{"compound": "4H-silicon carbide", "space_group": "P6₃mc, #186", "system": "C-on-Si antisite paired with a Sc-for-Si substitution, 4H polytype, charge 0, Cs symmetry, local vibrational mode: the 3rd highest of 4, mostly of atoms other than the defect's C, in a phonon gap", "method": "r2SCAN", "share of the mode's kinetic energy (on a C 1.55 Å from the defect's C)": 0.25, "share of the mode's kinetic energy (on a C 1.56 Å from the defect's C)": 0.24, "share of the mode's kinetic energy (on a nearby C)": 0.18}
{"compound": "beta-Si3N4", "space_group": "P63/m", "system": "C on Si's site next to Mg on Si's site, charge 0, C1 symmetry, local vibrational mode: the 3rd highest of 4 found about its light atoms, mostly of atoms other than the defect's C, in a phonon gap", "method": "r2SCAN", "remark": "further local modes may be missing", "share of the mode's kinetic energy (on a nearby N, the higher in share of 2 such)": 0.21, "share of the mode's kinetic energy (on an N 1.32 Å from the defect's C)": 0.15, "share of the mode's kinetic energy (on a nearby N, the lower in share of 2 such)": 0.12, "share of the mode's kinetic energy (on an N 1.40 Å from the defect's C)": 0.11, "share of the mode's kinetic energy (on the defect's C)": 0.09, "share of the mode's kinetic energy (on a nearby Si)": 0.05}
{"compound": "low quartz (silica)", "system": "F-for-O substitution paired with a F-for-O substitution, charge 0, C1 symmetry, local vibrational mode: the only one, mainly a stretch of Si-F, in a phonon gap", "method": "r2SCAN", "remark": "the structure may be metastable in r2SCAN", "share of the mode's kinetic energy (on the defect's F with the shorter distance to its nearest Si)": 0.51, "share of the mode's kinetic energy (on a Si 1.57 Å from the defect's F)": 0.41, "angle of the motion from the c axis (for the defect's F with the shorter distance to its nearest Si) [degrees]": 39}
{"compound": "ZB gallium arsenide", "system": "Si-for-Ga substitution paired with an interstitial H atom, charge 0, C3v symmetry, local vibrational mode: the highest of 3, mainly a stretch of Si-H", "method": "r2SCAN", "share of the mode's kinetic energy (on the defect's H)": 0.97, "share of the mode's kinetic energy (on the defect's Si)": 0.03, "angle of the motion from a ⟨111⟩ direction (for the defect's H) [degrees]": 0}
{"compound": "diamond-cubic germanium", "space_group": "Fd3̄m, #227", "system": "substitutional B atom paired with an interstitial H atom, at the measured lattice, charge 0, C3v symmetry, local vibrational mode: the 2nd highest of 4, 2-fold degenerate", "method": "r2SCAN", "share of the mode's kinetic energy (on the defect's B)": 0.86, "share of the mode's kinetic energy (on the defect's H)": 0.09}
{"compound": "hafnium silicate (HfSiO₄)", "space_group": "I4₁/amd, #141", "system": "P-for-Si substitution paired with an interstitial H atom, charge -2, C1 symmetry, local vibrational mode: the 2nd highest of 2, a bend or wag of H across its bonds to Si and Si", "method": "r2SCAN", "remark": "the structure may be metastable in r2SCAN", "share of the mode's kinetic energy (on the defect's H)": 0.96, "angle of the motion from the c axis (for the defect's H) [degrees]": 25}
{"compound": "monoclinic hafnium oxide", "system": "O self-interstitial paired with the O self-interstitial, charge +2, C1 symmetry, local vibrational mode: the only one, mainly a stretch of O-O", "method": "r2SCAN", "share of the mode's kinetic energy (on the defect's O with the longer distance to its nearest O)": 0.50, "share of the mode's kinetic energy (on an O 1.49 Å from the defect's O)": 0.49}
{"compound": "alpha-gallium nitride", "system": "Sc-for-Ga substitution paired with an interstitial H atom, charge +1, Cs symmetry, local vibrational mode: the 5th highest of 5, mostly of atoms other than the defect's H, in a phonon gap", "method": "r2SCAN", "share of the mode's kinetic energy (on an N 1.02 Å from the defect's H)": 0.72}